Calculations on Ga2NP in P3m1 with PBEsol yield a lattice parameter a of 3.503 Å, a lattice parameter c of 5.842 Å, a ρ_calc of 4.933 g/cm3, an average nearest-neighbor distance of 2.064 Å, a smallest first-neighbour distance of gallium of 1.955 Å and a distance from gallium to the furthest atom in its first coordination sphere of 2.355 Å.
Calculations on TaTi3C4 in Cmmm with PET-OMat-S (machine-learned potential) yield a compression modulus of 265 GPa.
Calculations on Hg2Zn2S3Te in P3m1 with r2SCAN (remark: without LO-TO splitting) yield a highest phonon wavenumber at q = 0 (without LO–TO splitting) of 319 1/cm.
With r2SCAN, we obtain for SbTe5 in P2/m (+3% biaxial strain in the (001) plane, other dimensions held) a softest optical mode frequency at q = 0 (negative if unstable) of -56.64 1/cm.